Within r²SCAN+rVV10, La₅RuTe₂ (space group Pbam) is found to have a hyperbolic bandwidth of 0.00 eV and a mean ε2 over 800–2500 nm (interband only, no Drude term) of 40.
Within r²SCAN+rVV10, Y₃Te₂Se (space group C2/m) is found to have a hyperbolic bandwidth of 0.33 eV and a mean ε2 over 800–2500 nm (interband only, no Drude term) of 26.
Within r2SCAN meta-GGA, MgIr₅Zn₆ (space group Immm) is found to have a hyperbolic bandwidth of 0.00 eV and a mean ε2 over 800–2500 nm (interband only, no Drude term) of 32.
La₂Pd₄AlSn (space group P-3m1) was studied in r2SCAN meta-GGA, where its hyperbolic bandwidth equals 0.00 eV and its mean ε2 over 800–2500 nm (interband only, no Drude term) equals 26.
MgMoNi₆ (space group P4/mmm) was studied in r2SCAN meta-GGA, where its hyperbolic bandwidth equals 0.00 eV and its mean ε2 over 800–2500 nm (interband only, no Drude term) equals 61.
ScMgAg₄ (space group Cmmm) was studied in r2SCAN meta-GGA, where its hyperbolic bandwidth equals 0.00 eV and its mean ε2 over 800–2500 nm (interband only, no Drude term) equals 22.
Within r2SCAN meta-GGA, Sr3Au4Zn7 (space group C2/m) is found to have a hyperbolic bandwidth of 0.00 eV and a mean ε2 over 800–2500 nm (interband only, no Drude term) of 47.
Within r2SCAN meta-GGA, BaSrPd2As4 (space group Amm2) is found to have a hyperbolic bandwidth of 0.00 eV and a mean ε2 over 800–2500 nm (interband only, no Drude term) of 27.
Within r2SCAN meta-GGA, Zr₃Ti₃GeSi₂ (space group P-62m) is found to have a hyperbolic bandwidth of 0.00 eV and a mean ε2 over 800–2500 nm (interband only, no Drude term) of 33.
Within r2SCAN meta-GGA, Sr₂Mg₃Rh₂ (space group C2/m) is found to have a hyperbolic bandwidth of 0.00 eV and a mean ε2 over 800–2500 nm (interband only, no Drude term) of 33.
Within r2SCAN meta-GGA, NiAuIn2 (space group Imm2) is found to have a hyperbolic bandwidth of 0.00 eV and a mean ε2 over 800–2500 nm (interband only, no Drude term) of 25.
Within r2SCAN meta-GGA, PdInGa₄ (space group I4/mcm) is found to have a hyperbolic bandwidth of 0.00 eV and a mean ε2 over 800–2500 nm (interband only, no Drude term) of 70.